Simulation summary

Ru₃V₂Ge₂ [#160]; HSE06 hybrid DFT; clamped-ion dielectric permittivity ε(∞): 27.7; real part of the refractive index: 5.27; birefringence: 0.109; normal-incidence reflectivity from ε∞: 0.463; electronic contribution to the polarizability: 21.7 Å³ per formula unit
orthorhombic PbTl₃Br₅; r2SCAN and r2SCAN+rVV10; clamped-ion dielectric permittivity ε(∞): 5.27; ε_ion: 18.5; real part of the refractive index: 2.30; birefringence: 0.023; normal-incidence reflectivity from ε∞: 0.155; electronic contribution to the polarizability: 40.7 Å³ per formula unit
Na2CdSnS4 [I-4]; HSE06 hybrid DFT; clamped-ion dielectric permittivity ε(∞): 4.11; real part of the refractive index: 2.03; birefringence: 0.012; normal-incidence reflectivity from ε∞: 0.115; electronic contribution to the polarizability: 25.1 Å³ per formula unit
Ti₃Bi₄O₁₂ [#7]; r2SCAN meta-GGA; clamped-ion dielectric permittivity ε(∞): 6.25; ε_ion: 77.6; real part of the refractive index: 2.50; birefringence: 0.099; normal-incidence reflectivity from ε∞: 0.184; electronic contribution to the polarizability: 37.2 Å³ per formula unit; vs experiment: Ti3Bi4O12 (phase not stated): refractive index = 2.59 (single crystal)
InAsSe [Pnma]; r2SCAN and r2SCAN+rVV10; clamped-ion dielectric permittivity ε(∞): 9.49; ε_ion: 3.07; real part of the refractive index: 3.08; birefringence: 0.265; normal-incidence reflectivity from ε∞: 0.260; electronic contribution to the polarizability: 14.2 Å³ per formula unit
CrMgF₆ [#148]; PBEsol+U; clamped-ion dielectric permittivity ε(∞): 2.70; ε_ion: 3.66; real part of the refractive index: 1.64; birefringence: 0.020; normal-incidence reflectivity from ε∞: 0.059; electronic contribution to the polarizability: 8.56 Å³ per formula unit
InBi₃Te₆ [#160]; r2SCAN and r2SCAN+rVV10; clamped-ion dielectric permittivity ε(∞): 22.3; ε_ion: 53.5; real part of the refractive index: 4.73; birefringence: 0.654; normal-incidence reflectivity from ε∞: 0.424; electronic contribution to the polarizability: 71.2 Å³ per formula unit
CdCs₃H₅ [#140]; HSE06 hybrid DFT; clamped-ion dielectric permittivity ε(∞): 3.05; real part of the refractive index: 1.75; birefringence: 0.025; normal-incidence reflectivity from ε∞: 0.074; electronic contribution to the polarizability: 21.6 Å³ per formula unit
InTe [R-3m]; HSE06 hybrid DFT; clamped-ion dielectric permittivity ε(∞): 8.18; real part of the refractive index: 2.86; birefringence: 0.133; normal-incidence reflectivity from ε∞: 0.232; electronic contribution to the polarizability: 12.1 Å³ per formula unit
MoInMgF₆ [#163]; r2SCAN+U and HSE06; clamped-ion dielectric permittivity ε(∞): 2.46; ε_ion: 7.94; real part of the refractive index: 1.57; birefringence: 0.004; normal-incidence reflectivity from ε∞: 0.049; electronic contribution to the polarizability: 11.9 Å³ per formula unit
AlCuTeS [#24]; HSE06 hybrid DFT; clamped-ion dielectric permittivity ε(∞): 6.72; real part of the refractive index: 2.59; birefringence: 0.011; normal-incidence reflectivity from ε∞: 0.196; electronic contribution to the polarizability: 14.2 Å³ per formula unit
YMgO₄B [#62]; r2SCAN meta-GGA; clamped-ion dielectric permittivity ε(∞): 3.08; ε_ion: 17.5; real part of the refractive index: 1.76; birefringence: 0.025; normal-incidence reflectivity from ε∞: 0.075; electronic contribution to the polarizability: 7.85 Å³ per formula unit